Calculated properties

formula, case, method, electron affinity [eV]
LiAlCl₄ (lithium aluminium chloride), freestanding sheet, HSE, 2.62
Sn₂SSe, "freestanding sheet, +3.2% uniaxial strain in its plane, at right angles to a shortest lattice vector", LAK, 3.12